Simulation summary

formula & space group & method & ε$_1$ at 633 nm & ε″(633 nm) \\
\hline
Cr$_2$AuS$_4$ & Fd$\bar{3}$m, No. 227 & r2SCAN & 10 & 7.1 \\
AuPdTe$_4$ & C2/m, No. 12 & r2SCAN+rVV10 & -24 & 19 \\
ZnRh$_2$Cr & P4/mmm, No. 123 & r2SCAN & -2.7 & 34 \\
Rh$_2$Sc$_2$O$_7$ & Fd$\bar{3}$m, No. 227 & r2SCAN & 6.3 & 0.45 \\
Al$_3$Zn$_5$La$_2$ & P$\bar{4}$m2, No. 115 & r2SCAN & -0.78 & 25 \\
VNi2Ir & I-4m2 & r2SCAN & 12 & 49 \\
Pd$_2$Mg$_5$ & Ibam, No. 72 & r2SCAN & -17 & 7.0 \\
HfTa3C2 & P-3m1 & r2SCAN & 5.6 & 19 \\
AlSc$_2$YO & P4/mmm, No. 123 & r2SCAN & 2.8 & 26 \\
Pt$_2$Mg$_8$Ge & C2/m, No. 12 & r2SCAN & -9.3 & 21 \\
PdCu2Zn5 & I4/mmm & r2SCAN & -11 & 7.2 \\
Ca2Mg3Ir & P63/mmc & r2SCAN & -7.1 & 14 \\